When a C atom (in CHNiO2; bonded to H, 2 O and Ni) of the adsorbed product of the step O-Ni(C5H5)* + HCOOH → O-Ni(O2CH)* + CpH (earlier: NiCp2 binds at O-H and loses Cp as CpH) on α-cristobalite SiO2 (101) with silanol number α_OH = 4.9 nm⁻² (single silanols) (surface coverage 0.61 nm⁻²) is calculated with PBEsol ΔSCF on r2SCAN+rVV10 geometries (remark: not checked against measurements; the product may have lower forms; less sure, as electrons probably drifted into a level that the hole pulls down), the C 1s binding energy shift vs. gaseous HCOOH (reference C bonded to H and 2 O) is -1.44 eV. When a C atom (in C9H17N2Zr; bonded to H, 2 C and Zr; one of 5 alike) of the adsorbed product of the step ZrCp(NMe2)3 → Zr(C5H5)(NMe2)2* + NMe2* on clean monoclinic HfO2(-111) surface (surface coverage 0.76 nm⁻²) is calculated with PBEsol ΔSCF on r2SCAN+rVV10 geometries (remark: not checked against measurements; the product may have lower forms), the C 1s ΔBE relative to C bonded to H, 2 C and Zr in gaseous CpZr(NMe2)3 is 0.35 eV. When a C atom (bonded to 3 H and C) of intact adsorbed Si(nPr)(OMe)3 on adsorbate-free Mo (110) facet (surface coverage 0.65 nm⁻²) is calculated with r2SCAN ΔSCF on r2SCAN+rVV10 geometries (remark: not checked against measurements; at best metastable, as a reacted form is lower; a charge-transfer final state, so the main line may lie higher), the core-level C 1s binding-energy shift (relative to C bonded to 3 H and C in gaseous Si(nPr)(OMe)3, after adding the adsorbate-free surface's work function) is 0.82 eV and the final-state (screening) part of the C 1s shift (relative to C bonded to 3 H and C in gaseous Si(nPr)(OMe)3, after adding the adsorbate-free surface's work function) is -1.02 eV. We ran PBEsol ΔSCF on r2SCAN+rVV10 geometries on a C atom (in C12H33HfN4; bonded to 3 H and N; one of 4 alike) of reacted Hf(NEtMe)4 (turned into C12H33HfN4 (with H from the slab, on O)) on a-Al2O3 (7.2 OH/nm²) (surface coverage 0.45 nm⁻²) (remark: not checked against measurements; one small patch, and a learned potential made the glass; the surface is metastable, as it has a lower form; other products may be lower) and found that its core-level C 1s binding-energy shift relative to C bonded to 3 H and N in gaseous Hf(NEtMe)4, a mean over 4 such atoms is -0.21 eV. When a C atom (in C12H9Co2O6; bonded to O and Co, and to N of the surface; one of 2 alike) of reacted dicobalt hexacarbonyl tert-butylacetylene (split into C12H9Co2O6 (on N and Si) and H (on N)) on pristine β-Si3N4(0001) (surface coverage 0.67 nm⁻²) is calculated with r2SCAN ΔSCF on r2SCAN+rVV10 geometries (remark: not checked against measurements; the surface is metastable, as it has a lower form; other products may be lower; less sure, as electrons probably drifted into a level that the hole pulls down), the core-level C 1s binding-energy shift (relative to C bonded to O and Co in gaseous CCTBA, a mean over 6 such atoms) is -0.97 eV and the final-state (screening) part of the C 1s shift (relative to C bonded to O and Co in gaseous CCTBA, a mean over 6 such atoms) is -1.92 eV. When a C atom (bonded to H and 2 C, and to Ru of the surface; one of 2 alike) of intact adsorbed HfCp2Me2 on adsorbate-free Ru (0001) facet (surface coverage 0.99 nm⁻²) is calculated with r2SCAN ΔSCF on r2SCAN+rVV10 geometries (remark: not checked against measurements; partly dissociated, with a bond stretched by over 18%), the core-level C 1s binding-energy shift (relative to C bonded to H, 2 C and Hf in gaseous HfCp2Me2, after adding the adsorbate-free surface's work function) is -1.00 eV, the initial-state part of the C 1s shift (relative to C bonded to H, 2 C and Hf in gaseous HfCp2Me2, after adding the adsorbate-free surface's work function) is 1.51 eV and the final-state (screening) part of the C 1s shift (relative to C bonded to H, 2 C and Hf in gaseous HfCp2Me2, after adding the adsorbate-free surface's work function) is -2.51 eV.